Formula	Symmetry	Case	Method	Energy relative to the unstrained structure [meV per atom]	Tension-positive uniaxial stress [GPa]
BeCu<sub>2</sub>SnTe<sub>4</sub>	I-4, tetragonal	-2.4% uniaxial strain along [100]	PBEsol+D3(BJ)	2.073	-1.045